Within PBEsol+D3(BJ), I substituting for Se in Se (space group P3121) (1 in 27) (remark: doubtful: it includes the strain energy of another functional's geometry) is found to have an energy of substitution of 0.4 eV.
Gallium at the tin position in rhombohedral ordered Sn0.1Ge0.9 (space group R3m) (substitution level 1/4) was studied in PBE (remark: doubtful: it includes the strain energy of another functional's geometry), where its energy of substitution equals -0.3 eV.
Within r2SCAN, Ge substituting for Ga in chalcopyrite LiGaTe2 (space group I-42d) (1 in 10) is found to have an energy of substitution of 1.6 eV.
Within SevenNet-0 (machine-learned potential), antimony at the selenium position (site 1 of 6) in monoclinic PdTaNbSe6 (space group Cm) (substitution level 1/30) (remark: doubtful: it includes the strain energy of another functional's geometry) is found to have an energy of substitution of 0.9 eV.
Zn substituting for Si in TiGeSi (space group F222) (1 in 12) was studied in PBEsol, where its energy of substitution equals 1.0 eV.
Within PBE, In substituting for Si (site 1 of 5) in Si5GeN8 (space group Pm) (1 in 10) is found to have an energy of substitution of 5.9 eV.
Tin at the aluminum position in hexagonal Ni4AlAs3 (space group P-6m2) (substitution level 1/4) was studied in PBEsol, where its energy of substitution equals 0.5 eV.
Hg substituting for In in a sheet of InTe (1 in 18) was studied in PBE (remark: doubtful: it includes the strain energy of another functional's geometry), where its energy of substitution equals 0.9 eV.
Lead at the indium position in trigonal ordered In0.5Ga0.5P0.5As0.5 (space group P3m1) (substitution level 1/9) was studied in PET-OMat-S+D3(BJ) (machine-learned potential), where its energy of substitution equals 1.3 eV.
Within PBEsol, antimony at the germanium position (next to 4 Ge) in rhombohedral ordered Ge0.75Si0.25 (space group R3m) (substitution level 1/21) (remark: doubtful: it includes the strain energy of another functional's geometry) is found to have an energy of substitution of 0.9 eV.
Indium at the tin position in trigonal SnGe6C (space group P3m1) (substitution level 1/4) was studied in PET-OMAD-S (machine-learned potential), where its energy of substitution equals 0.0 eV.
Within BLYP, P substituting for S in vysotskite (PdS) (space group P42/m) (1 in 16) (remark: doubtful: it includes the strain energy of another functional's geometry) is found to have an energy of substitution of 0.9 eV.